First-principles data

## quartz (SiO₂) (P3₂21), Cr_Si, q = -1, S = 3/2, approximately C2 symmetry
DD-PBE0 on HSE06 geometries results
net spin on all the Cr atoms: 2.78 electrons
net spin on all the O atoms: 0.19 electrons
net spin on all the Si atoms: 0.03 electrons